{"compound": "zinc-blende gallium(III) arsenide", "system": "boron-hydrogen pair (B(Ga)–H(i)), charge 0, C3v symmetry, local vibrational mode: the 4th highest of 4", "method": "r²SCAN", "fractional contribution of the defect's boron atom to the kinetic energy of the mode": 0.87, "fractional contribution of the defect's hydrogen atom to the kinetic energy of the mode": 0.07, "angle of the mode eigenvector to a ⟨111⟩ axis at the defect's boron atom [degrees]": 1}
{"compound": "4H-silicon carbide", "space_group": "P6_3mc", "system": "phosphorus-carbon pair (P(Si)–C(i)), 4H polytype, charge +1, Cs symmetry, local vibrational mode: the 2nd highest of 4, mainly a stretch of C-P", "method": "r²SCAN", "remark": "the ground state's spin is unsure", "fractional contribution to the mode kinetic energy from one C neighbor 1.36 Å from the defect's C": 0.76, "fractional contribution of the defect's phosphorus atom to the kinetic energy of the mode": 0.14, "kinetic energy fraction of the mode localized on a Si atom near the defect": 0.06}
{"compound": "beta-silicon nitride", "system": "carbon-carbon pair (C(Si)–C(Si)), charge -4, C1 but nearly Cs symmetry, local vibrational mode: the highest of 5 found about its light atoms, an asymmetric N-C-C stretch", "method": "r²SCAN", "remark": "the structure may be metastable in r2SCAN; further local modes may be missing", "mode KE fraction carried by the defect C closest to N": 0.66, "normalized kinetic energy distribution (KED) weight in the mode for a neighboring N atom 1.19 Å away from the defect's C": 0.26, "KE(C)/KE(mode) for the defect C nearest C": 0.08, "polar angle of the atomic motion, measured from c, for the defect C with the shortest C–N distance [degrees]": 90}
{"compound": "diamond cubic silicon", "system": "selenium-nitrogen pair (Se(Si)–N(i)), charge +1, Cs symmetry, local vibrational mode: the 3rd highest of 3, mostly of atoms other than the defect's N", "method": "r²SCAN", "fraction of the mode's kinetic energy on a Si atom 1.76 Å from the defect's N atom": 0.50, "fraction of the mode's kinetic energy on a Si atom 1.73 Å from the defect's N atom": 0.19, "fraction of the mode's kinetic energy on a Si atom 1.71 Å from the defect's N atom": 0.16, "fractional contribution of the defect's nitrogen atom to the kinetic energy of the mode": 0.07}
{"compound": "alpha-quartz silicon dioxide", "system": "boron-lithium pair (B(Si)–Li(i)), charge 0, C1 but nearly C2 symmetry, local vibrational mode: the 4th highest of 4, in a phonon gap", "method": "r²SCAN", "remark": "may lie within the host's longitudinal optical band", "kinetic energy distribution (KED) fraction for the more weakly contributing of 2 O atoms located 1.44 Å from the defect B": 0.02, "tilt of the defect B atom's oscillation direction away from the c-axis [degrees]": 88}
{"compound": "cubic scandia", "space_group": "Ia-3", "system": "hydrogen in an interstitial position (H(i)), charge +1, C1 symmetry, local vibrational mode: the 2nd highest of 3, a bend or wag of H across its bond to O", "method": "r²SCAN", "fractional contribution of the defect's hydrogen atom to the kinetic energy of the mode": 0.95, "angle of the mode eigenvector to a ⟨100⟩ axis at the defect's hydrogen atom [degrees]": 24}
{"compound": "alpha-aluminum oxide", "system": "carbon-yttrium pair (C(Al)–Y(Al)), charge +1, C1 symmetry, local vibrational mode: the 2nd highest of 3", "method": "r²SCAN", "fractional contribution of the defect's carbon atom to the kinetic energy of the mode": 0.75, "normalized kinetic energy distribution (KED) weight in the mode for a neighboring O atom 1.30 Å away from the defect's C": 0.13, "fractional contribution to the mode's kinetic energy from the larger contributor of 2 oxygen atoms 1.29 Å from the defect's carbon": 0.07, "kinetic energy distribution (KED) fraction for the more weakly contributing of 2 O atoms located 1.29 Å from the defect C": 0.03, "tilt of the defect C atom's oscillation direction away from the c-axis [degrees]": 89}
{"compound": "wurtzite gallium(III) nitride", "system": "vacancy-hydrogen pair (Va(Ga)–H(i)), charge -1, C1 but nearly Cs symmetry, local vibrational mode: the highest of 4, mainly a stretch of N-H", "method": "r²SCAN", "fractional contribution of the defect's hydrogen atom to the kinetic energy of the mode": 0.93, "normalized kinetic energy distribution (KED) weight in the mode for a neighboring N atom 1.03 Å away from the defect's H": 0.07, "tilt of the defect H atom's oscillation direction away from the c-axis [degrees]": 70}
{"compound": "monoclinic hafnia", "space_group": "P2_1/c", "system": "magnesium-hydrogen pair (Mg(Hf)–H(i)), charge -1, C1 symmetry, local vibrational mode: the highest of 3, mainly a stretch of O-H", "method": "r²SCAN", "fractional contribution of the defect's hydrogen atom to the kinetic energy of the mode": 0.94, "normalized kinetic energy distribution (KED) weight in the mode for a neighboring O atom 0.99 Å away from the defect's H": 0.06}
{"compound": "α-germanium", "system": "carbon-hydrogen pair (C(Ge)–H(i)), at the measured lattice, charge -1, C3v symmetry, local vibrational mode: the 2nd highest of 4, a bend or wag of H across its bond to C, 2-fold degenerate", "method": "r²SCAN", "fractional contribution of the defect's hydrogen atom to the kinetic energy of the mode": 0.96, "fractional contribution of the defect's carbon atom to the kinetic energy of the mode": 0.04}
{"compound": "hexagonal boron nitride", "system": "hydrogen-hydrogen pair (H(i)–H(i)), at the measured lattice, charge 0, nearly C2h symmetry, local vibrational mode: the only one, mainly a stretch of H-H", "method": "r²SCAN", "proportion of the vibrational mode's kinetic energy carried by one atom of the defect's hydrogen pair": 0.50, "fractional contribution to the mode's kinetic energy from the defect's other hydrogen atom": 0.50, "vibration angle from the c-axis for the other defect H atom [degrees]": 88}
{"compound": "zincite (zinc(II) oxide)", "system": "magnesium replacing zinc (Mg(Zn)), charge 0, C3v symmetry, local vibrational mode: the highest of 2, 2-fold degenerate, in a phonon gap", "method": "r²SCAN", "fraction of the mode's kinetic energy on a nearby Zn atom (3rd largest contribution among 3 such atoms)": 0.04}
{"compound": "monoclinic HZO", "space_group": "Pc", "system": "carbon-carbon pair (C(O)–C(O)), polar orthorhombic phase, Hf and Zr in alternate (001) planes, charge 0, at a 4-fold site of O, C1 symmetry, local vibrational mode: the only one, mainly a stretch of C-C", "method": "r²SCAN", "fractional contribution to the mode's kinetic energy from the defect's other carbon atom": 0.51, "proportion of the vibrational mode's kinetic energy carried by one atom of the defect's carbon pair": 0.48}
{"compound": "monoclinic IGZO", "space_group": "P2/m", "system": "aluminum-silicon pair (Al(Ga)–Si(Ga)), Ga and Zn ordered in rows, charge +1, C1 but nearly Cs symmetry, local vibrational mode: the highest of 6, mainly a stretch of O-Si", "method": "r²SCAN", "normalized kinetic energy distribution (KED) weight in the mode for a neighboring O atom 1.63 Å away from the defect's Si": 0.52, "fractional contribution of the defect's silicon atom to the kinetic energy of the mode": 0.41}
{"compound": "cubic carbon", "space_group": "Fd-3m", "system": "carbon-hydrogen pair (C(i)–H(i)), charge +1, Cs symmetry, local vibrational mode: the 4th highest of 6 found about its light atoms, a bend or wag of H across its bond to C", "method": "r²SCAN", "fractional contribution of the defect's hydrogen atom to the kinetic energy of the mode": 0.89, "fractional contribution to the mode kinetic energy from one C neighbor 1.46 Å from the defect's C": 0.03, "fractional contribution to the mode kinetic energy from one C neighbor 1.44 Å from the defect's C": 0.02, "angle of the mode eigenvector to a ⟨110⟩ axis at the defect's hydrogen atom [degrees]": 11}
{"compound": "bixbyite In2O3", "space_group": "Ia-3", "system": "Si on In's site next to interstitial H, charge +2, C1 symmetry, local vibrational mode: the 5th highest of 7", "method": "r²SCAN", "normalized kinetic energy distribution (KED) weight in the mode for a neighboring O atom 1.70 Å away from the defect's Si": 0.37, "fractional contribution of the defect's silicon atom to the kinetic energy of the mode": 0.34, "fractional contribution to the mode's kinetic energy from the larger contributor of 2 oxygen atoms 1.69 Å from the defect's silicon": 0.14, "kinetic energy distribution (KED) fraction for the more weakly contributing of 2 O atoms located 1.69 Å from the defect Si": 0.07, "angle of the mode eigenvector to a ⟨110⟩ axis at the defect's silicon atom [degrees]": 25}
{"compound": "zinc-blende SiGe", "space_group": "F-43m", "system": "hydrogen-hydrogen pair (H(i)–H(i)), an ordered alloy, charge 0, C2v symmetry, local vibrational mode: the 3rd highest of 4, mainly a rattling of the whole H2 molecule", "method": "r²SCAN", "proportion of the vibrational mode's kinetic energy carried by one atom of the defect's hydrogen pair": 0.56, "fractional contribution to the mode's kinetic energy from the defect's other hydrogen atom": 0.41, "vibration angle from a ⟨111⟩ direction for one of the two defect H atoms [degrees]": 11}
{"compound": "β-gallium(III) oxide", "system": "nitrogen-hydrogen pair (N(O)–H(i)), charge 0, at a 3-fold site of O, Cs symmetry, local vibrational mode: the 2nd highest of 3, a bend or wag of H across its bond to N", "method": "r²SCAN", "fractional contribution of the defect's hydrogen atom to the kinetic energy of the mode": 0.94, "fractional contribution of the defect's nitrogen atom to the kinetic energy of the mode": 0.05}
{"compound": "wurtzite aluminum nitride", "system": "oxygen-hydrogen pair (O(N)–H(i)), charge 0, Cs symmetry, local vibrational mode: the 2nd highest of 3", "method": "r²SCAN", "fractional contribution of the defect's hydrogen atom to the kinetic energy of the mode": 0.96, "tilt of the defect H atom's oscillation direction away from the c-axis [degrees]": 78}
{"compound": "zircon-type hafnium orthosilicate", "system": "fluorine-hydrogen pair (F(O)–H(i)), charge 0, C1 symmetry, local vibrational mode: the 3rd highest of 4, mostly of atoms other than the defect's H and F, in a phonon gap", "method": "r²SCAN", "fraction of the mode's kinetic energy on a Si atom 1.45 Å from the defect's H atom": 0.24, "fractional contribution of a nearby oxygen atom to the kinetic energy of the mode (greater of 2 such contributions)": 0.23, "fractional contribution of a nearby oxygen atom to the kinetic energy of the mode (lesser of 2 such contributions)": 0.15, "fractional contribution of the defect's hydrogen atom to the kinetic energy of the mode": 0.10}
{"compound": "monoclinic zirconium dioxide", "system": "carbon-silicon pair (C(O)–Si(Zr)), charge +2, at a 3-fold site of O, C1 symmetry, local vibrational mode: the 2nd highest of 2", "method": "r²SCAN", "fractional contribution of the defect's carbon atom to the kinetic energy of the mode": 0.54, "normalized kinetic energy distribution (KED) weight in the mode for a neighboring O atom 1.42 Å away from the defect's C": 0.26, "normalized kinetic energy distribution (KED) weight in the mode for a neighboring O atom 1.46 Å away from the defect's C": 0.07, "fractional contribution of the defect's silicon atom to the kinetic energy of the mode": 0.05}
{"compound": "cubic yttria", "system": "aluminum-silicon pair (Al(Y)–Si(Y)), charge -1, C1 symmetry, local vibrational mode: the 2nd highest of 5 found about its light atoms", "method": "r²SCAN", "remark": "the structure may be metastable in r2SCAN", "normalized kinetic energy distribution (KED) weight in the mode for a neighboring O atom 1.79 Å away from the defect's Al": 0.34, "normalized kinetic energy distribution (KED) weight in the mode for a neighboring O atom 1.73 Å away from the defect's Si": 0.28, "fractional contribution of the defect's aluminum atom to the kinetic energy of the mode": 0.14, "fractional contribution of the defect's silicon atom to the kinetic energy of the mode": 0.10}
{"compound": "B1 magnesia", "system": "hydrogen-hydrogen pair (H(i)–H(i)), charge 0, C3v symmetry, local vibrational mode: the highest of 4, mainly a stretch of H-H", "method": "r²SCAN", "remark": "the structure may be metastable in r2SCAN; the structure changed as it relaxed", "proportion of the vibrational mode's kinetic energy carried by one atom of the defect's hydrogen pair": 0.67, "fractional contribution to the mode's kinetic energy from the defect's other hydrogen atom": 0.33, "vibration angle from a ⟨111⟩ direction for one of the two defect H atoms [degrees]": 0}